the La$_{11}$AgTa$_4$O$_{28}$(011) surface (space group P2/m, #10) was studied in DFT-r2SCAN, where its surface energy γ equals 0.85 J/m^2. Within DFT-r2SCAN, the SrGe$_4$O$_9$(10-11) surface (space group P321, #150) (remark: may be polar) is found to have a surface energy γ of 1.19 J/m^2.